A neutral aluminum vacancy in CaPt2AlGe (P4/nmm, tetragonal) (periodic cell with 30 atoms) was studied in DFT (PBEsol), where its density of states within about 0.4 eV of the Fermi energy equals 0.508 states/eV per atom.